gas-phase reaction AlH2(CH2CHCH2) → AlH + CH3CHCH2 by RPBE//PBE0-D3(BJ) (remark: the same calculation in ωB97M-V missed its lab check) -> reaction enthalpy at 298 K 116.4 kJ/mol
beta-Ga2O3 (space group C2/m), vacancy of Ga, on the Ga site with 4 O neighbours at a mean 1.84 Å, net spin 3 μB at charge +2 and 2 μB at charge +1 by HISS (remark: the same atoms are lower as another defect; the spin is unsure; this method missed its lab check) -> transition level above valence band (+2/+1) 0.85 eV, transition level below conduction band (+2/+1) 4.54 eV
c-In2O3, N-for-O substitution, charge 0, spin 1/2, about C1 symmetry, nucleus: O with 4 In at 2.11 to 2.27 Å, 2.88 Å from the atom with the most spin by DFT-HSE06 -> principal ¹⁷O hyperfine value (smallest in size) -1.64 MHz, principal ¹⁷O hyperfine value (middle in size) -2.34 MHz, principal ¹⁷O hyperfine value (largest in size) -25.4 MHz, core-polarization part of the isotropic ¹⁷O hyperfine coupling 6.25 MHz
polar Pca2₁ phase of Hf0.5Zr0.5O2 with 6.25 cat.% Si, (111) thin film under -1% biaxial strain, one quasirandom Hf15Zr15Si2O64 supercell by DFT-PBEsol (remark: not checked against measurements) -> mean static permittivity (at fixed strain) 26.6, static permittivity normal to the film (at fixed strain) 27.7, mean optical permittivity 5.22, static permittivity along the long axis a (at fixed strain) 20.3, static permittivity along b (at fixed strain) 29.1, static permittivity along the polar axis c (at fixed strain) 30.4
pristine TiC(100), reaction HfCl4 → HfCl3* + Cl*, cell footprint 1.21 nm², gas pressure set to 10 Pa by transition-state theory on rev-vdW-DF2//r2SCAN+rVV10 (remark: this method missed its lab check on sticking probabilities) -> Arrhenius activation energy of the reaction from the adsorbed state (250 °C) 1.62 eV, log10 of the rate constant of the reaction from the adsorbed state in s⁻¹ (250 °C) -1.9, log10 of the reverse rate constant in s⁻¹ (250 °C) 11.2, log10 of the forward rate per site in s⁻¹, ignoring the reverse reaction (250 °C) -1.9
amorphous HfO2 surface with an OH density of 6.7 nm⁻², reaction O-H* + HfCp2Cl2 → O-Hf(C5H5)Cl2* + CpH (HfCp2Cl2 = dichlorobis(cyclopentadienyl)hafnium) at a full inhibitor layer of acetic acid (bound by AcOH + OH* → C2H3O2* + H2O; 6.7 per nm²), less one molecule per cell,, cell footprint 1.19 nm², gas pressure set to 10 Pa by transition-state theory on r2SCAN+rVV10 (remark: not checked against measurements; a surface atom is drawn up, over an unknown barrier; from a constrained structure, not a true saddle; one patch of a glass that a learned potential made; the true top may be higher; with estimated vibrations) -> Arrhenius activation energy of the reaction from the adsorbed state (250 °C) 1.50 eV, log10 of the prefactor of the reaction from the adsorbed state in s⁻¹ (250 °C) 11.6, log10 of the rate constant of the reaction from the adsorbed state in s⁻¹ (250 °C) -2.8, log10 of the reverse rate constant in s⁻¹ (250 °C) -2.9, log10 of the reaction probability per collision (250 °C) -14.2
nonpolar orthorhombic Pbcn polymorph of ZrO2 at cation fractions of 12.5% In and 12.5% Ta, fully relaxed, single Zr24In4Ta4O64 SQS by HSE06 on r2SCAN+rVV10 geometries (remark: not checked against measurements) -> energy relative to the polar Pca21 phase -12.0 meV per formula unit
cluster of 6 Cu atoms on the bare AlN(10-10) surface, lowest-energy flat-lying configuration by r2SCAN+rVV10 (remark: the flat form isn't level) -> shortest Cu-Cu distance within the cluster 2.33 Å, shortest distance to a surface N atom 1.91 Å, net Bader charge on the cluster -0.51 e, net Hirshfeld spin moment on the cluster 0.0 μB, adhesion energy against the free cluster frozen in this shape (positive if bound) 7.98 eV